We ran r2SCAN meta-GGA on Ni$_{12}$Sn$_3$Bi (P4/mmm, #123) and found that its bulk resistivity times mean free path along the axis where the product is largest is 50.0 ×10⁻¹⁶ Ω m².
When Nd$_2$Co$_3$Al$_9$ (Cmcm, #63) is calculated with r2SCAN meta-GGA, the bulk resistivity times mean free path along the axis where the product is largest is 44.8 ×10⁻¹⁶ Ω m².